First-principles data

At the SCAN level, a (010)-oriented Na2 S3 Zn2 surface (P2_1/c) (3.5 Å thin film) shows an EA of 1.9 eV.
According to revTPSS, Au-site Ga in Au1 Ge1 Li2 (F-43m) (substituted fraction x = 1/8) (remark: doubtful: the k-mesh, or the interpolation on it, may be too coarse) has a density of states within about 0.4 eV of the Fermi energy of 0.215 states/eV per atom.
At the PET-MAD-S 1.6 (machine-learned potential) level, W-site Sc (site 2 of 2) in ordered Ta0.5Nb0.5WS4 (P1) (substituted fraction x = 1/4) (remark: doubtful: it includes the strain energy of another functional's geometry) shows a substitution energy of -0.9 eV.
According to r2SCAN meta-GGA, the neutral W self-interstitial in monoclinic zinc tungstate (24-atom supercell) has a theoretical largest spacing between adjacent energy levels near the Fermi level of 1.092 eV and a theoretical electronic gap between occupied and empty levels of 0.096 eV.